DFT results

* oxygen-vacancy–sulfur complex near the interface of an amorphous ZrO2 film on amorphous Al2O3, depth in a-Al2O3 = 0.1 Å, relative to interface 1: HSE (remark: one site in one model; shallow levels aren't counted; the passivant doesn't stay bonded at the defect; includes a wider rearrangement of the stack; a more oxidized form may be more stable) stable charge state q at E_F = E_V (amorphous ZrO2) 6 e, stable charge state at the CBM of amorphous ZrO2 0.00 e